Within ωB97X-D3(BJ), the gas-phase protolysis Pt(CH3O)Cl(CO)2 + CH3OH → Pt(CH3O)2(CO)2 + HCl is found to have a molar reaction entropy ΔrS at T = 298 K and p = 1 bar of -25.0 J/(mol K) and a ΣZPE(products) − ΣZPE(reactants) of -9.9 kJ/mol.
the gas-phase reaction Cr(Me-amd)3 + H2O → Cr(OH)(Me-amd)2 + HMe-amd (Me-amd: N,N'-dimethylacetamidinato) was studied in PBE0-D3(BJ) (remark: not checked against measurements), where its ΔS of reaction at T = 298 K and p = 1 bar equals 31 J/(mol K).